Simulation summary

## decomposition of adsorbed CHCHCC to adsorbed C2H2 and adsorbed C2 on Al/Rh-terminated RhAl(110)
rev-vdW-DF2 results
remark: not checked against measurements
reaction energy (each species adsorbed separately): -0.02 eV

## gaseous GeMe3(OAc)⁻, doublet, in loosely held pieces, anion of: (acetato)trimethylgermane
ωB97X-D3(BJ) results
remark: the ion is at best metastable
zero-point energy: 4.325 eV

## β-Si3N4(0001) surface with 6.0 NH2 and 6.0 NH groups per nm², C atom (in C3H9Si; bonded to 3 H and Si; one of 3 alike) of the adsorbed product of the step N-H* + SiMe3Cl → N-SiMe3* + HCl, surface concentration Γ = 0.67 nm⁻²
PBEsol ΔSCF on r2SCAN+rVV10 geometries results
remark: not checked against measurements; the product may have lower forms
core-level C 1s binding-energy shift (relative to C bonded to 3 H and Si in gaseous SiMe3Cl): -1.73 eV

## Gd-substituted polar orthorhombic Hf0.5Zr0.5O2 with Gd on 6.25% of cation sites and 1.56% of the O sites vacant to compensate it, εxx = εyy = -1% referred to the polar phase's (001) plane, this phase's own lowest-energy orientation, one SQS realization, Hf15Zr15Gd2O63
LDA results
remark: not checked against measurements
shortest edge of the pseudocubic cell: 4.965 Å
middle edge of the pseudocubic cell: 5.082 Å
longest edge of the pseudocubic cell: 5.161 Å

## SiI4 adsorbed on a bare NiSi(010) slab, Pnma convention with the shortest lattice constant along b, not dissociated, surface concentration 0.89E14 cm-2
r2SCAN+rVV10 results
remark: partly dissociated, with a bond stretched by over 18%; the thin slab distorts; the surface is metastable, as it has a lower form; at best metastable, as a reacted form is lower in r2SCAN+rVV10
shortest bond from adsorbate I to surface Ni: 2.58 Å
shortest bond from adsorbate I to surface Si: 2.72 Å
shortest bond from adsorbate Si to surface Si: 2.43 Å
largest change in I-Si bond length on adsorption: 0.445 Å

## amorphous Ga-Zn oxide (Ga:Zn = 5:1), 102 O atoms, defect-free, quenched sample 1
r2SCAN with semicore states results
remark: such values missed their lab check; a learned potential made the glass
mean size of the quadrupole coupling C_Q of ¹⁷O (over all): 4.81 MHz
mean size of the quadrupole coupling C_Q of ¹⁷O (over the 80 bonded to 3 metals): 5.35 MHz
mean size of the quadrupole coupling C_Q of ¹⁷O (over the 20 bonded to 4 metals): 2.59 MHz

## CH2OH adsorbed on Rh(111) precovered with 3.0 CH2CHCH2 per nm², 1.01 nm² cell
rev-vdW-DF2 results
shortest bond from adsorbate C to surface Rh: 2.06 Å
shortest bond from adsorbate O to surface Rh: 2.27 Å
C-H bond length within the adsorbate: 1.10 Å
C-O bond length within the adsorbate: 1.46 Å
O-H bond length within the adsorbate: 0.98 Å

## IrAl [Pm-3m], γ-line for a rigid shift of 1/2[11-1] on the (112) plane
PBEsol on r2SCAN geometries results
remark: not checked against measurements
fault energy after the whole slip (relaxed only along the normal): 1580 mJ/m²

## wurtzite-structured GaN(0001) thin film with molybdenum-terminated MoN(0001) top and bottom electrodes shorted together, 8 cation planes thick, NiAs-type MoN strained to fit the film, single domain, at the interface that the polarization points toward
r2SCAN+rVV10 results
remark: not checked against measurements; an interface reacted; the film reconstructed here
areal density of contacts from the film's N to the electrode's Mo: 34.2 per nm²
shortest length of contacts from the film's N to the electrode's Mo: 2.10 Å
mean length of contacts from the film's N to the electrode's Mo: 2.11 Å
areal density of contacts from the film's Ga to the electrode's Mo: 26.6 per nm²
shortest length of contacts from the film's Ga to the electrode's Mo: 2.67 Å
mean length of contacts from the film's Ga to the electrode's Mo: 2.83 Å

## hydroxylated wurtzite ZnO(0001), with 5.6 bridging OH per nm², Mo atom (bonded to 2 O and 2 Cl, and to O of the surface) of intact adsorbed MoO2Cl2, coverage 0.92 per nm²
r2SCAN on r2SCAN+rVV10 geometries results
remark: the slab has an unscreened polarization field; partly dissociated, with a bond stretched by over 18%; a bond of the surface opens; less sure, as electrons probably drifted into a level that the hole pulls down
Bader charge of Mo (with the core hole, counting its charge): 2.23 e
adsorbate's gain of Bader electrons with the core hole (which overstates the charge transfer): 0.59

## bare Mo(110), reaction Mo(PhEt)2 → C16H19Mo* + H* (by C-H scission; Mo(PhEt)2 = bis(ethylbenzene)molybdenum) at a full inhibitor layer of butanal (bound by butanal → C4H7O* + ½ H2; 5.9 per nm²), 1.54 nm² cell
r2SCAN+rVV10 results
remark: an unconfirmed saddle
Bader charge of the reacting C atom at the transition state: -0.24 e
Bader charge of the reacting H atom at the transition state: -0.29 e

## clean (100) surface of silicon with p(2×2) ordering of buckled dimers, C atom (in C2H6ClSi; bonded to 3 H and Si; one of 2 alike) of reacted SiMe2Cl2 (split into C2H6ClSi (on Si) and Cl (on Si)), surface concentration Γ = 0.85 nm⁻²
r2SCAN ΔSCF on r2SCAN+rVV10 geometries results
remark: its lab check passed, but had no case like this; other products may be lower
core-level C 1s binding energy (from the vacuum level of the adsorbate-free surface, calibrated to one measured line): 289.27 eV

## MgCp2 adsorbed on α-quartz SiO2(0001) with 9.7 geminal silanols per nm², not dissociated, surface concentration 0.70E14 cm-2
r2SCAN+rVV10 results
remark: this method missed its lab check
adsorption energy (negative if bound): -0.51 eV

## TiNF* → TiN* + F* on the N/Ti-terminated TiN(100) surface
RPBE//rev-vdW-DF2 results
activation barrier from the adsorbed reactant: 1.72 eV

## WF6 on bare C-type (bixbyite) Y2O3(111), not dissociated, surface concentration 0.52E14 cm-2
r2SCAN+rVV10 results
shortest bond from adsorbate F to surface Y: 2.34 Å
shortest bond from adsorbate W to surface O: 1.84 Å
largest change in W-F bond length on adsorption: 0.208 Å

## gaseous SrH2, name: strontium dihydride
ωB97M-V//ωB97X-D3(BJ) results
change in the cation's energy on relaxing from the neutral's geometry (the cation is rearranged): -2.41 eV
change in the anion's energy on relaxing from the neutral's geometry: -0.08 eV